Simulation summary

Fr4Na4Te3Se in I4mm by DFT (PBEsol) → bulk modulus 17 GPa